{"compound": "c-BP", "system": "boron vacancies, q = -3", "method": "GGA-PBEsol", "remark": "from a small supercell, whose images affect the defect strongly; a lower structure may have been missed; this charge state may not be the stable one", "distance from the vacant site to P (the 4 nearest P) [Å]": 1.86}